cubic Y2O3 (Ia-3), Al on Y's site, charge -1, spin 1/2, on the Y site with 6 O at a mean 2.28 Å, about C1 symmetry, nucleus: Y with 6 O at 2.22 to 2.47 Å, with the most spin by HSE06 → net unpaired spin inside the atomic Voronoi polyhedron 0.205 electrons, s-orbital spin population in the atom's PAW sphere 0.014 electrons, N_p↑ − N_p↓ in the atom's PAW sphere 0.027 electrons, integrated d spin density inside the atomic PAW sphere 0.097 electrons, f-orbital spin population in the atom's PAW sphere 0.003 electrons
SiH3CH3* → SiH2CH3* + H* on W-precovered, Si-terminated tetragonal WSi2(112) (18.5 W/nm²), A = 1.24 nm² by harmonic transition-state theory on optB88-vdW//rev-vdW-DF2 (remark: the same calculation in rev-vdW-DF2 missed its lab check on clean surfaces' barriers; an adsorbed state may be short-lived; it may split as it lands; the barrier may be far too high, as the path may not begin at the reactant's lowest pose; the layer is metastable; the barrier may be far too high, as the top wasn't joined to the reactant; no saddle, as the path falls straight to the products) → lg(k_fwd/s⁻¹) at 200 °C 7.0, lg(k_fwd/s⁻¹) at 300 °C 8.0, lg(k_fwd/s⁻¹) at 400 °C 8.7
bare tetragonal SrTiO3(001), SrO-ended, ordered monolayer of the phosphonic acid C6H7O3P (R-PO(OH)2 → RPO3H* + H*, R = phenyl, H* on a surface anion), 2.2 molecules/nm², 2 per cell by rev-vdW-DF2 (remark: this kind of calculation missed its lab check; such changes were mostly too negative; protons moved, so the layer isn't quite the equation's product; includes a rearrangement of the surface) → coating-induced vacuum level shift without band bending 1.96 eV
a single Ru adatom on Pt(111) under 1.5% of biaxial tension by r2SCAN+rVV10 (remark: this method missed its lab check on metal adatoms; the slab's magnetism may be an artefact) → atomic adsorption energy with respect to the isolated atom (negative means binding) -4.966 eV
gallium arsenide, interstitial O atom, charge -2, Td symmetry, local vibrational mode: the only one, 3-fold degenerate by r2SCAN → harmonic vibrational frequency 394 cm^-1, harmonic vibrational frequency (64-site supercell, single k-point) 402 cm^-1, harmonic LVM frequency with the defect's ¹⁶O replaced by ¹⁸O 374 cm^-1
amorphous phase of In-Ga-Zn-O with 1:2:1 cation stoichiometry, In atom (neighbours O at 2.16, 2.20, 2.22, 2.23 and 2.26 Å; H at 2.34 Å; nearest metal Zn at 3.14 Å; 1.89 Å from the defect) at an O vacancy holding one H (charge 0; as H on metal; the missing O was bonded to 1 In, 2 Ga and 1 Zn; nearest metals Ga at 1.8 Å, In at 1.9 Å, Zn at 2.6 Å, Ga at 2.6 Å and In at 3.6 Å) by LAK on r2SCAN geometries (remark: not checked against measurements; a learned potential made the glass; the isotropic part lacks core polarization; this form is never the stable one in HSE06) → isotropic hyperfine parameter a for In-115 1016 MHz, smallest-magnitude principal value of the ¹¹⁵In hyperfine tensor 970 MHz, intermediate-magnitude principal value of the ¹¹⁵In hyperfine tensor 970 MHz, principal ¹¹⁵In hyperfine coupling constant of greatest magnitude 1109 MHz
monoclinic ZrO2 (P21/c), Al on Zr's site next to N on O's site, charge -1, spin 1/2, on the O site with 3 Zr at a mean 2.09 Å, about C1 symmetry, nucleus: O with 3 Zr at 2.05 to 2.16 Å, 2.82 Å from the atom with the most spin by DD-PBE0 on HSE06 geometries (remark: this charge is never the stable one) → isotropic hyperfine parameter a for ¹⁷O -10.5 MHz, anisotropic part b of the ¹⁷O hyperfine interaction (A∥ = a_iso + 2b) -5.15 MHz, ¹⁷O quadrupole coupling constant 0.71 MHz, net unpaired spin inside the atomic Voronoi polyhedron 0.031 electrons
corundum-type gallium oxide, B dopant on a Ga site, 1E20 defects/cm3 of charge +4, B relaxes away from the ideal site, no phonon scattering by carriers, direction-averaged by HSE06 (partly with r2SCAN force constants) + T-matrix and Boltzmann transport (remark: the same calculation in r2SCAN missed its lab check on dopants that give free carriers; the defect's scattering is probably a little low; rough, as an atom is too loosely held to be harmonic) → phonon thermal conductivity degradation (T = 300 K) 42 %, defect-induced thermal resistivity at 300 K 50 m K/kW
bare Cu2O(111), surface Cu atom (bonded to O, and to N of the adsorbate; 0.3 Å below the adsorbate-free surface's top heavy atom) beside reacted SiH2(NHtBu)2 (split into C8H21N2Si (on Cu and O) and OH (with O from the slab, with no bond to the surface)), coverage 0.81 per nm² by r2SCAN ΔSCF on r2SCAN+rVV10 geometries (remark: its lab check passed, but had no case like this; another termination may be more stable; the surface is metastable, as it has a lower form; includes a rearrangement of the slab; other products may be lower; less sure for a transition metal in a compound) → ΔBE(Cu 2p3/2) vs. the substrate peak 0.27 eV, initial-state Cu 2p3/2 chemical shift referenced to the substrate signal 0.01 eV, Cu 2p3/2 final-state shift vs. the substrate line 0.26 eV
perovskite BaZrO3 with 2 N substituting for O and 1 O vacancy per 8 formula units, lowest-energy ordering sampled, stress-free Pm structure, pseudocubic axes labeled so that a ≤ b ≤ c by PBEsol (remark: the same calculation in PBEsol on the r2SCAN+rVV10 structure missed its lab check; its symmetry isn't settled) → a-axis high-frequency permittivity ε_∞ 5.08, high-frequency relative permittivity ε_∞ in the b direction 5.28, optical permittivity ε_∞ along c 5.24
Cd-Se bond-breaking step in wet etching of CdSe (modeled by the Cd(OH)(H2O)2-SeH cluster) by liquid water, microsolvated by 3 additional waters, hydrolysis in pure water by r2SCAN-D4/SMD//B3LYP-D4 (remark: this method missed its lab check; the change with temperature is unreliable; the metal has fewer neighbors than in many solids, so may react far more easily than its film; the metal may hold too few waters; ωB97M-V's barriers on metals are below measured ones) → log10 k (Eyring, per bond, k in s⁻¹, 80 °C, pure water) 4.6, log10 k (Eyring, per bond, k in s⁻¹, 160 °C, pure water) 5.1
W2C (P-31m), Cl migration by the interstitial mechanism, in the fastest direction, within the (001) plane by RPBE + harmonic transition-state theory on rescaled r2SCAN geometries and vibrations (remark: not checked against measurements; the barrier for three-dimensional diffusion is at rougher settings; most of the impurity would be trapped at vacancies, so a measured diffusivity would be lower; reaching this path from the most stable site may cost more) → log10 diffusivity (m²/s, T = 100 °C) -20.0, log10 diffusivity (m²/s, T = 400 °C) -13.9, log10 diffusivity (m²/s, T = 800 °C) -11.1, diffusion activation energy Q (from the slope of the Arrhenius plot at 400 °C) 1.01 eV, log10 D_0 (D_0 in m²/s, T = 400 °C) -6.4